First-principles data

SiO2, recoiling O atom, α-quartz structure, bonded to 2 Si, 180-atom cell at 0 K, kicked about 3° off [000-1], 45° from pointing at a bonded neighbour, on a line that passes 1.2 Å from the Si atom 1.1 Å ahead, one trajectory after a recoil of 20.6 eV by PBEsol on r2SCAN geometries (remark: not checked against measurements) -> excess energy of the relaxed damaged cell over the undamaged cell 8.73 eV
MgO (space group Fm-3m), recoiling O atom, bonded to 6 Mg, 184-atom cell at 0 K, kicked about 3° off [111], 53° from pointing at a bonded neighbour, on a line that passes 0.2 Å from the Mg atom 3.6 Å ahead, one trajectory after a recoil of 67.5 eV by r2SCAN (remark: not checked against measurements) -> excess energy of the relaxed damaged cell over the undamaged cell 10.05 eV
HfO2, lattice O atom given an initial recoil energy, monoclinic baddeleyite, a < b < c, β = 99°, PKA coordinated by 4 Hf, 192-atom supercell at 0 K, recoil direction about 3° from [010] and 48° from the direction to a bonded neighbor, impact parameter 0.4 Å to the O atom 2.7 Å ahead, single trajectory at a PKA energy of 24.8 eV by RPBE on r2SCAN geometries (remark: not checked against measurements) -> excess energy of the relaxed damaged cell over the undamaged cell 4.79 eV
Si3N4, lattice N atom given an initial recoil energy, β-Si3N4 structure, single trajectory of a PKA given 17.2 eV, initially on a threefold axis and coordinated by 3 Si, 182-atom supercell, T = 0 K, recoil direction [0.03 -0.27 0.24 1], 41° from the direction to a bonded neighbor, impact parameter 0.9 Å with the N atom 2.7 Å ahead by RPBE on r2SCAN geometries (remark: not checked against measurements) -> excess energy of the relaxed damaged cell over the undamaged cell 7.90 eV
ordered Si0.5Ge0.5 (space group #216), lattice Si atom given an initial recoil energy, E_PKA = 20.6 eV, one run, T = 0 K, 144 atoms, CN = 4 (Ge), initial velocity along [-1 -0.72 0.65], 11° off the PKA→bonded neighbor vector, impact parameter b = 0.5 Å to Ge 2.4 Å ahead by RPBE on r2SCAN geometries (remark: not checked against measurements) -> excess energy of the relaxed damaged cell over the undamaged cell 5.56 eV
AlN (space group #186), lattice N atom given an initial recoil energy, hexagonal wurtzite lattice, struck atom bound to 4 aluminum atoms, cell of 192 atoms at 0 K, knocked in the [-1 0.57 0.43 0.55] direction, 33° from heading straight for a bonded atom, initial line of flight missing the aluminum atom 1.6 Å ahead by 1.0 Å by r2SCAN molecular dynamics (remark: not checked against measurements) -> excess energy of the relaxed damaged cell over the undamaged cell following a recoil of 20.6 eV 9.58 eV
SiC (space group F-43m), recoiling C atom, bonded to 4 Si, 184-atom cell at 0 K, kicked along [-0.08 -1 -0.75], 33° from pointing at a bonded neighbour, on a line that passes 0.5 Å from the C atom 3.0 Å ahead by r2SCAN molecular dynamics (remark: not checked against measurements) -> excess energy of the relaxed damaged cell over the undamaged cell following a recoil of 29.7 eV 6.41 eV, excess energy of the relaxed damaged cell over the undamaged cell following a recoil of 35.7 eV 11.71 eV
Al2O3, lattice O atom given an initial recoil energy, corundum structure, PKA coordinated by 4 Al, 190-atom supercell at 0 K, recoil direction [-0.57 1 -0.43 -0.25], 48° from the direction to a bonded neighbor, impact parameter 1.1 Å with the O atom 4.5 Å ahead by r2SCAN molecular dynamics (remark: not checked against measurements) -> excess energy of the relaxed damaged cell over the undamaged cell following a recoil of 32.6 eV 11.27 eV, excess energy of the relaxed damaged cell over the undamaged cell following a recoil of 35.7 eV 11.27 eV